Calculated properties

optB88-vdW//rev-vdW-DF2 predicts that the reaction RhCl(CO)2* → RhCl(CO)* + CO* on Rh(111) precovered with 5.0 C2H5 per nm² (1.01 nm² cell) (remark: the same calculation in rev-vdW-DF2 missed its lab check on clean surfaces' barriers; the saddle has no imaginary mode on a rigid slab) has an apparent activation energy relative to the gas-phase reactant of -2.17 eV and a ΔΔE_TS (covered − clean, each vs. gas phase) of 1.09 eV.
optB88-vdW//rev-vdW-DF2 predicts that the reaction Ir(cod)(Cp)* → Ir(cyclo[CCH2CH2CHCHCH2CH2CH])(Cp)* + H* on Ir(211) precovered with 7.7 NH per nm² (1.82 nm² cell, cod: 1,5-cyclooctadiene) (remark: the same calculation in rev-vdW-DF2 missed its lab check on clean surfaces' barriers; any barrier to entering the layer is left out) has an apparent activation energy relative to the gas-phase reactant of -0.12 eV.